crystal & symmetry & case & functional & remark & result \\
\hline
Ba2RuTaO6 & Fm-3m & - & PET-OMat-S (machine-learned potential) & - & shear modulus (VRH average) 79.43 GPa; VRH Young's modulus 204.8 GPa; single-crystal elastic constant C11 275.0 GPa; single-crystal elastic constant C12 105.7 GPa; single-crystal elastic constant C44 76.12 GPa; polycrystalline Poisson's ratio ν (Hill average) 0.289 \\
Pb3SnTe4 & C2/m & - & GAM & - & shear modulus (VRH average) 20.31 GPa; VRH Young's modulus 49.74 GPa; polycrystalline Poisson's ratio ν (Hill average) 0.225; longitudinal acoustic velocity (polycrystalline average) 2.899 km/s; transverse wave speed c_T in a polycrystalline solid 1.728 km/s \\
MoRu2Ni2 & I4mm & - & PET-OMat-S (machine-learned potential) & - & shear modulus (VRH average) 94.09 GPa; VRH Young's modulus 249.1 GPa; single-crystal elastic constant C11 353.3 GPa; single-crystal elastic constant C12 147.9 GPa; single-crystal elastic constant C13 205.8 GPa; single-crystal elastic constant C33 295.9 GPa \\
VWP2 & Imm2 & - & PET-MAD-S 1.6 (machine-learned potential) & - & shear modulus (VRH average) 111.3 GPa; VRH Young's modulus 281.7 GPa; polycrystalline Poisson's ratio ν (Hill average) 0.265; longitudinal acoustic velocity (polycrystalline average) 6.275 km/s; transverse wave speed c_T in a polycrystalline solid 3.547 km/s; elastic-constant Debye temperature T_D 488.2 K \\
TiV2MoO6 & R3 & - & DFT-PBEsol & - & shear modulus (VRH average) 60.81 GPa; VRH Young's modulus 167.2 GPa; single-crystal elastic constant C11 257.3 GPa; single-crystal elastic constant C12 171.6 GPa; single-crystal elastic constant C13 204.7 GPa; single-crystal elastic constant C33 396.0 GPa \\
ordered Sc0.5In0.5N & Amm2 & - & PET-OMAD-S (machine-learned potential) & - & shear modulus (VRH average) 112.3 GPa; VRH Young's modulus 279.0 GPa; polycrystalline Poisson's ratio ν (Hill average) 0.242; longitudinal acoustic velocity (polycrystalline average) 7.097 km/s; transverse wave speed c_T in a polycrystalline solid 4.139 km/s; elastic-constant Debye temperature T_D 598.8 K \\
Ti2NbGa & Fm-3m & - & PET-OMat-S (machine-learned potential) & - & shear modulus (VRH average) 41.02 GPa; VRH Young's modulus 111.1 GPa; single-crystal elastic constant C11 154.8 GPa; single-crystal elastic constant C12 112.5 GPa; single-crystal elastic constant C44 63.83 GPa; polycrystalline Poisson's ratio ν (Hill average) 0.354 \\
K2MgCl2I2 & I4/mmm & - & SevenNet-0 (machine-learned potential) & - & shear modulus (VRH average) 8.31 GPa; VRH Young's modulus 21.66 GPa; single-crystal elastic constant C11 32.73 GPa; single-crystal elastic constant C12 15.31 GPa; single-crystal elastic constant C13 10.76 GPa; single-crystal elastic constant C33 27.76 GPa \\
ordered AlAs0.5Sb0.5 & Pmm2 & - & PET-OMAD-S (machine-learned potential) & - & shear modulus (VRH average) 30.72 GPa; VRH Young's modulus 78.21 GPa; polycrystalline Poisson's ratio ν (Hill average) 0.273; empirically predicted hardness H_V 4.639 GPa; longitudinal acoustic velocity (polycrystalline average) 4.942 km/s; transverse wave speed c_T in a polycrystalline solid 2.762 km/s \\
Rb2AgSb & Cmcm & - & DFT-PBEsol & - & shear modulus (VRH average) 7.79 GPa; VRH Young's modulus 20.33 GPa; polycrystalline Poisson's ratio ν (Hill average) 0.304; longitudinal acoustic velocity (polycrystalline average) 2.466 km/s; transverse wave speed c_T in a polycrystalline solid 1.308 km/s; elastic-constant Debye temperature T_D 131.2 K \\
MoSiC2 & R3m & - & PET-OMAD-S (machine-learned potential) & - & shear modulus (VRH average) 84.69 GPa; VRH Young's modulus 224.6 GPa; single-crystal elastic constant C11 333.1 GPa; single-crystal elastic constant C12 132.3 GPa; single-crystal elastic constant C13 148.7 GPa; single-crystal elastic constant C33 431.1 GPa \\
ordered Sc0.25In0.5Al0.25N & Cmmm & - & DFT-PBEsol & - & shear modulus (VRH average) 118.0 GPa; VRH Young's modulus 296.3 GPa; polycrystalline Poisson's ratio ν (Hill average) 0.255; longitudinal acoustic velocity (polycrystalline average) 7.382 km/s; transverse wave speed c_T in a polycrystalline solid 4.231 km/s \\
Ba2SrW2O9 & R-3m & - & DFT-PBEsol & - & shear modulus (VRH average) 61.97 GPa; VRH Young's modulus 157.4 GPa; single-crystal elastic constant C11 224.1 GPa; single-crystal elastic constant C12 78.29 GPa; single-crystal elastic constant C13 66.75 GPa; single-crystal elastic constant C33 166.2 GPa \\
CaNi2P2 & I4/mmm & - & PET-OMAD-S (machine-learned potential) & - & shear modulus (VRH average) 74.95 GPa; VRH Young's modulus 187.1 GPa; single-crystal elastic constant C11 236.9 GPa; single-crystal elastic constant C12 57.54 GPa; single-crystal elastic constant C13 76.71 GPa; single-crystal elastic constant C33 217.5 GPa \\
Ru3CdSiGe & I4/mmm & - & PET-OMat-S (machine-learned potential) & - & shear modulus (VRH average) 70.77 GPa; VRH Young's modulus 187.4 GPa; single-crystal elastic constant C11 285.4 GPa; single-crystal elastic constant C12 161.7 GPa; single-crystal elastic constant C13 100.6 GPa; single-crystal elastic constant C33 302.1 GPa \\
MgAs2 & I4122 & - & DFT-PBEsol & - & shear modulus (VRH average) 16.28 GPa; VRH Young's modulus 43.15 GPa; single-crystal elastic constant C11 46.33 GPa; single-crystal elastic constant C12 37.39 GPa; single-crystal elastic constant C13 31.42 GPa; single-crystal elastic constant C33 86.12 GPa \\
Ti3NbMoAl & I4/mmm & - & PET-MAD-S 1.6 (machine-learned potential) & - & shear modulus (VRH average) 19.56 GPa; VRH Young's modulus 55.81 GPa; single-crystal elastic constant C11 181.9 GPa; single-crystal elastic constant C12 91.09 GPa; single-crystal elastic constant C13 106.0 GPa; single-crystal elastic constant C33 173.5 GPa \\
ordered InAs0.8Sb0.2 & I-4 & - & GFN1-xTB (tight binding) & - & shear modulus (VRH average) 11.81 GPa; VRH Young's modulus 32.81 GPa; single-crystal elastic constant C11 61.95 GPa; single-crystal elastic constant C12 40.94 GPa; single-crystal elastic constant C13 44.17 GPa; single-crystal elastic constant C33 59.51 GPa \\
Ag3PdNi & P2/m & - & SevenNet-0 (machine-learned potential) & - & shear modulus (VRH average) 29.16 GPa; VRH Young's modulus 81.21 GPa; highest Gamma-point phonon wavenumber of the calculated cell 217.4 1/cm; Pd4Ni–Ag4Ni mixing energy (R-3m endmembers as reference) -25.22 meV atom⁻¹; polycrystalline Poisson's ratio ν (Hill average) 0.393; longitudinal acoustic velocity (polycrystalline average) 4.024 km/s \\
CoMoCu & P4/nmm & - & EAM (force field) & - & shear modulus (VRH average) 58.70 GPa; VRH Young's modulus 155.8 GPa; single-crystal elastic constant C11 202.0 GPa; single-crystal elastic constant C12 133.3 GPa; single-crystal elastic constant C13 127.6 GPa; single-crystal elastic constant C33 176.4 GPa \\
PdPtS2 & I4122 & - & PET-OMAD-S (machine-learned potential) & - & shear modulus (VRH average) 23.58 GPa; VRH Young's modulus 66.33 GPa; highest Gamma-point phonon wavenumber of the calculated cell 438.6 1/cm; PtS–PdS mixing energy (P42/mmc endmembers as reference) -2.756 meV atom⁻¹; polycrystalline Poisson's ratio ν (Hill average) 0.406 \\
ScAlGa & I4/mmm & - & PET-OMat-S (machine-learned potential) & - & shear modulus (VRH average) 40.12 GPa; VRH Young's modulus 103.5 GPa; single-crystal elastic constant C11 127.2 GPa; single-crystal elastic constant C12 75.39 GPa; single-crystal elastic constant C13 37.91 GPa; single-crystal elastic constant C33 181.7 GPa \\
LiHgBiF6 & P3 & - & SevenNet-l3i5 (machine-learned potential) & - & shear modulus (VRH average) 20.95 GPa; VRH Young's modulus 55.30 GPa; single-crystal elastic constant C11 75.25 GPa; single-crystal elastic constant C12 39.09 GPa; single-crystal elastic constant C13 38.41 GPa; single-crystal elastic constant C33 78.09 GPa \\
CsAgHgSe2 & I-4m2 & - & PET-OMat-S+D3(BJ) (machine-learned potential) & - & shear modulus (VRH average) 8.30 GPa; VRH Young's modulus 22.57 GPa; single-crystal elastic constant C11 52.80 GPa; single-crystal elastic constant C12 15.27 GPa; single-crystal elastic constant C13 18.86 GPa; single-crystal elastic constant C33 34.12 GPa \\
Ag2CO3 & P21/m & P = 8 GPa & DFT-PBEsol & - & shear modulus (VRH average) 24.46 GPa; VRH Young's modulus 68.61 GPa; polycrystalline Poisson's ratio ν (Hill average) 0.403; longitudinal acoustic velocity (polycrystalline average) 4.657 km/s; transverse wave speed c_T in a polycrystalline solid 1.880 km/s \\
Ru2CuAl & P4/mmm & - & PET-OMAD-S (machine-learned potential) & - & shear modulus (VRH average) 87.22 GPa; VRH Young's modulus 230.7 GPa; single-crystal elastic constant C11 382.6 GPa; single-crystal elastic constant C12 78.64 GPa; single-crystal elastic constant C13 189.1 GPa; single-crystal elastic constant C33 267.9 GPa \\
ZnSnS3 & R-3 & - & SevenNet-0 (machine-learned potential) & doubtful: it relaxed to a cell whose proportions differ from the given one's by over 8% & shear modulus (VRH average) 8.83 GPa; VRH Young's modulus 23.00 GPa; single-crystal elastic constant C11 89.33 GPa; single-crystal elastic constant C12 40.13 GPa; single-crystal elastic constant C13 2.58 GPa; single-crystal elastic constant C33 8.34 GPa \\
Cd7S4TeSe2 & Cm & - & Stillinger-Weber (force field) & - & shear modulus (VRH average) 33.95 GPa; VRH Young's modulus 84.69 GPa; highest Gamma-point phonon wavenumber of the calculated cell 369.5 1/cm; Cd7S4Se3–Cd7S4Te3 mixing energy (Imm2 endmembers as reference) 2.748 meV atom⁻¹; polycrystalline Poisson's ratio ν (Hill average) 0.247; longitudinal acoustic velocity (polycrystalline average) 4.364 km/s \\
HgCN2 & I-42d & - & DFT-PBEsol & - & shear modulus (VRH average) 9.54 GPa; VRH Young's modulus 25.71 GPa; single-crystal elastic constant C11 23.25 GPa; single-crystal elastic constant C12 16.35 GPa; single-crystal elastic constant C13 22.01 GPa \\
CaNbNO2 & P4mm & - & DFT-PBEsol & - & shear modulus (VRH average) 46.67 GPa; VRH Young's modulus 121.4 GPa; single-crystal elastic constant C11 255.7 GPa; single-crystal elastic constant C12 63.97 GPa; single-crystal elastic constant C13 87.13 GPa \\
MgCdZn2S4 & P3m1 & - & PET-OMat-S+D3(BJ) (machine-learned potential) & - & shear modulus (VRH average) 22.93 GPa; VRH Young's modulus 61.63 GPa; single-crystal elastic constant C11 95.21 GPa; single-crystal elastic constant C12 51.60 GPa; single-crystal elastic constant C13 45.21 GPa; single-crystal elastic constant C33 119.0 GPa \\
YIn2AlN4 & Pm & - & PET-OMAD-S (machine-learned potential) & - & shear modulus (VRH average) 47.79 GPa; VRH Young's modulus 128.4 GPa; polycrystalline Poisson's ratio ν (Hill average) 0.344; longitudinal acoustic velocity (polycrystalline average) 5.925 km/s; transverse wave speed c_T in a polycrystalline solid 2.891 km/s; elastic-constant Debye temperature T_D 395.8 K \\